Simulation summary

Crystal & Symmetry & Case & Theory & Remark & γ_surf [J m-2] \\
\hline
Cs3BiV2O8 & P-3m1 & (01-12) surface & r²SCAN & - & 0.30 \\
KAs(102) surface & P2_12_12_1, #19 & - & r²SCAN & - & 0.26 \\
Y2MgNSe2F(201) surface & P-1, #2 & - & r²SCAN & - & 0.60 \\
In2Ga7Te9(001) surface & C2/m, #12 & - & r2SCAN+rVV10 & - & 0.09 \\
Rb2Si4O9(10-11) surface & P6_3/m, #176 & - & r²SCAN & perhaps lowered by a distortion & 1.29 \\
Ti2Fe4AlSb(110) surface & P4/mmm, #123 & spin-unpolarized & r²SCAN & may be polar & 2.99 \\
Cs2Sc3O2N2(001) surface & P2_1/m, #11 & - & r²SCAN & - & 0.04 \\
Nb6O(011) surface & Fddd, #70 & - & r²SCAN & - & 2.57 \\
Th4Ge3(100) surface & I-43d, #220 & - & r²SCAN & - & 1.29 \\
W2TeI2 & Cmcm & (401) surface & r2SCAN+rVV10 & - & 0.21 \\
litidionite (KNaCuSi4O10) & - & (01-1) surface & r²SCAN & - & 0.53 \\
Li2Hg3Cd6SnTe4Se8(110) surface & P-4, #81 & - & r2SCAN+rVV10 & perhaps lowered by a distortion & 0.43 \\
ZrGe7O16(110) surface & P2, #3 & - & r²SCAN & - & 0.84 \\
Ba7Nb2O12 & R32 & (11-23) surface & r²SCAN & may be polar & 0.73 \\
Ti3Os5Ge2(01-18) surface & R-3m, #166 & - & r²SCAN & may be polar & 3.04 \\
SnSi2O6(10-1) surface & C2/c, #15 & - & r²SCAN & - & 1.32 \\
Ti8Fe8Co15(100) surface & F-43m, #216 & - & r²SCAN & - & 2.68 \\
AcSnGe(111) surface & Cmmm, #65 & - & r²SCAN & - & 0.65 \\
AlWO3(OH)3(10-13) surface & P6_3, #173 & - & r2SCAN+rVV10 & - & 0.87 \\
LiZr2N3(2-1-14) surface & P3_112, #151 & - & r²SCAN & - & 1.20 \\
Sc4Ti4WRu6Ir(311) surface & Fm-3m, #225 & - & GGA-PBEsol & - & 2.47 \\
LiBa3Cu2Se3F3 & Pmmn & (100) surface & r²SCAN & - & 0.56 \\
Cu5Sb4Te5 & Imm2 & (100) surface & r²SCAN & - & 0.23 \\
CaY2Te4 & Pnma & (210) surface & r2SCAN+rVV10 & - & 0.43 \\